Simulation summary

1. Cs4CrTe4 [I-42m]: MACE-MPA-0 (machine-learned potential) (remark: without LO-TO splitting) highest zone-center phonon frequency 250 cm⁻¹
2. Cd4ZnSe2Te3 [Imm2]: MACE-MPA-0 (machine-learned potential) (remark: without LO-TO splitting) highest zone-center phonon frequency 177 cm⁻¹